Calculated properties

Within DFT (PBEsol), MnBa2P2O8 (No. 12) (+1.6% biaxial strain in the (001) plane, other dimensions held) is found to have a largest spin moment on one atom of 4.204 μB, an energy relative to the unstrained cell of 4.238 meV/atom and a mean in-plane stress, positive in tension of 2.520 GPa.
Within PET-OMat-S (machine-learned potential), Zn3Cd2S2Se3 (No. 44) is found to have a bulk modulus of 55 GPa.
Within WC, Ni4Cu3Zn (I4/mmm) (-2.4% biaxial strain in the (100) plane) (remark: doubtful: the average over energy may be far from the value at the Fermi level itself, and can even change the other way) is found to have a density of states within about 0.2 eV of the Fermi level of 1.162 states/eV per atom.
Within vdW-DF-cx, LaFI2 (R3m) is found to have an elastic constant C13 of 7.84 GPa, an elastic constant C33 of 27.45 GPa, an elastic constant C44 of 8.07 GPa and a Poisson's ratio (Hill average) of 0.265.